| formula | symmetry | system | method | remark | result |
|---|---|---|---|---|---|
| CoTiP(010) surface | Pnma, no. 62 | 7.0 Å thick film | LDA | - | WF 4.5 eV |
| CuCd6InO8 | P-42m | Zn substituting for Cd (site 3 of 3), 1 in 12 | N12 | - | N(E) within ~0.4 eV of EF 0.200 states/eV per atom; spin polarisation near the Fermi level -38.11 %; total spin magnetic moment of the cell 0.746 Bohr magnetons; max. atomic spin moment ms 0.263 Bohr magnetons |
| PbCsAs(010) surface | R3m, no. 160 | 6.5 Å thick film | PBEsol | - | specific surface energy 0.3 J m-2 |
| BiZnSrSb | I4/mmm, no. 139 | - | HISS+SOC | - | calculated VBM–CBM gap 0.0 eV |
| TiHf3P5 | Cm, no. 8 | - | r²SCAN | - | ρ 7.216 g cm⁻³; mean NN distance 2.534 Å; cell length a 11.46 Å; b-axis lattice constant 5.163 Å; unit-cell edge length c 8.082 Å; β (conventional cell) 134.7 degrees |
| MnAuZn2 | I-4m2 | (100) surface, 6.0 Å film | HSE06 | - | magnetization M 1.2 Bohr magnetons per atom |
| Bi2InSc3O4 | Amm2, no. 38 | - | HSE06 | - | N(E) within ~0.4 eV of EF 0.115 states/eV per atom; Γ-point frequency of the computational cell's topmost phonon branch 687.6 cm⁻¹ |
| Ti4N3 | R-3m, no. 166 | - | HSE06 | doubtful: the average over energy may be far from the value at the Fermi level itself, and can even change the other way | N(E) within ~0.4 eV of EF 0.341 states/eV per atom |
| full-Heusler SnNi2Zr(110) surface | - | 8.8 Å thick film | PBEsol | - | N(E) within ~0.2 eV of EF 0.780 states/eV per atom |
| B5N4P | I-4, no. 82 | - | HSE06 | - | formation energy from the elements -0.8 eV atom⁻¹ |
| TiHf2SiC4 | P3m1, no. 156 | - | HISS | doubtful | harmonic mean of the directional hole effective masses 3.616 m_0 |
| Zr2NaAsTe2 | R-3m, no. 166 | Te_{i}×, 24-atom cell, μi = μi(pure element) | rev-vdW-DF2 | doubtful: it includes the strain energy of another functional's geometry | formation enthalpy 2.6 eV |
| Sn6AuPdSb2(100) surface | C2, no. 5 | 5.8 Å thick film | r²SCAN | - | N(E) within ~0.2 eV of EF 0.438 states/eV per atom |
| Bi3Ca3As2PSe3 | Cm, no. 8 | - | HSE06 | - | atomic volume 27 Å3/atom |
| Sn3TiS7Te | P3m1, no. 156 | Cl_{S} (site 2 of 7), 1 of 21 replaced | MS-B86bl | doubtful: it includes the strain energy of another functional's geometry | energy of substitution 0.0 eV |
| CuIr(100) surface | C2/m, no. 12 | 17.1 Å thick film | r²SCAN | - | specific surface energy 2.0 J m-2 |